Calculated properties

1. rhodium zinc arsenide Rh3Zn2As (space group P-3m1, trigonal): PET-OMAD-S (machine-learned potential) bulk elastic modulus 189 GPa